Computed values

PBEsol gives Ac₂HfN₂Se₂ [#139] (remark: doubtful) an ε_s of 138.4.
PBEsol predicts that cadmium zinc sulfide (CdZnS₂) [#115] (+1.6% biaxial strain in the (110) plane) (remark: doubtful) has an ε_s of 9.8.
PBEsol gives gallium aluminum phosphide (GaAl₃P₄) [#25] an ε_s of 11.1.
PBEsol gives SbGaO₃ [#8] an ε_s of 17.4.
PBEsol predicts that magnesium gallium bismuth oxide (Mg₂GaBiO₆) [#146] has an ε_s of 13.9.
PBEsol predicts that indium gallium zinc oxide (InGaZnO₄) [#160] (remark: doubtful) has an ε_s of 11.3.
PBEsol predicts that strontium tin telluride (SrSn₂Te₃) [#164] (remark: doubtful) has an ε_s of 68.9.
PBEsol gives MgCd₃TeSe₃ [#160] (remark: doubtful) an ε_s of 10.4.
PBEsol gives Li₂CN₂ [#139] an ε_s of 5.2.
PBEsol gives MgSiO₃ orthopyroxene (+4.5% shear strain between [010] and [001]) an ε_s of 7.4. In experiments on unstrained MgSiO3 (enstatite, Pbca), the static permittivity is 8 (typical rounded value, at MHz to GHz).
PBEsol gives lithium uranium oxide (Li₆UO₆) [#166] an ε_s of 6.9.
PBEsol predicts that scandium indium aluminum nitride (ScInAl₂N₄) [#156] has an ε_s of 11.0.
PBEsol gives SrZnGe₂O₆ [#148] an ε_s of 10.4.
PBEsol predicts that rubidium silver platinum fluoride (RbAgPtF₆) [#149] has an ε_s of 5.8.
PBEsol predicts that thortveitite-type In₂Si₂O₇ (+2% uniaxial strain along [001], other dimensions held) has an ε_s of 9.4.
PBEsol gives Li2MgCdAs2 [P-4m2] (remark: doubtful) an ε_s of 16.3.
PBEsol gives Pb2ZrTiO6 [Pmm2] (-1.5% biaxial strain in the (001) plane) an ε_s of 98.2. In the lab, unstrained PbZr0.5Ti0.5O3 (alloy) shows a static permittivity of 625 (bulk ceramic).
PBEsol predicts that GaAlP2 [P3m1] (-2% biaxial strain in the (0001) plane) has an ε_s of 11.4.
PBEsol gives iridium aluminum fluoride (IrAlF₆) [#148] an ε_s of 4.8.
PBEsol predicts that rutile SnO₂ [#136] (remark: doubtful) has an ε_s of 12.3. As measured, it has a static permittivity of 14 (cassiterite, natural mineral grains).
PBEsol predicts that Sc₂Se₂Te [#71] (remark: doubtful) has an ε_s of 24.5.
PBEsol predicts that CsAuTeSe₂ [#15] (remark: doubtful) has an ε_s of 14.2.
PBEsol predicts that MgAl2PbO6 [R3] has an ε_s of 13.5.
PBEsol gives rubidium aluminum hafnium oxide (RbAlHf₂O₆) [#123] an ε_s of 22.4.